DFT results

At the r²SCAN level, Cd3ZnS3Se (R3m) shows a density of states within about 0.2 eV of the Fermi level of 0.052 states/eV per atom. According to PBEsol, monoclinic AuY₄AsSe₂ (P2/m, no. 10) has a density of states within about 0.2 eV of the Fermi level of 0.510 states/eV per atom.